First-principles data

Within HSE, Tc at the Ge position in rutile GeO₂ [P4₂/mnm, #136] (charge -1, spin 1, about D2h symmetry, nucleus: Ge with 6 O at 1.83 to 1.93 Å, 2.9 Å from the atom with the most spin, mean of 2 alike) (remark: the isotropic part lacks core polarization) is found to have a ⁷³Ge isotropic HF parameter a of 4.77 MHz and a ⁷³Ge axial hyperfine parameter b (defined by A∥ = a + 2b) of 0.09 MHz.
Substitutional Ru in alpha-Ge (at the measured lattice, charge -1, spin 1/2, about C3v symmetry, nucleus: Ge with 4 Ge at 2.45 Å, 4.08 Å from the atom with the most spin, mean of 3 alike) was studied in PBEsol on HSE06 geometries (remark: sensitive to the k-mesh; rough, as it's sensitive to the k-mesh; the isotropic part lacks core polarization), where its ⁷³Ge isotropic HF parameter a equals -39.8 MHz and its ⁷³Ge axial hyperfine parameter b (defined by A∥ = a + 2b) equals -0.71 MHz.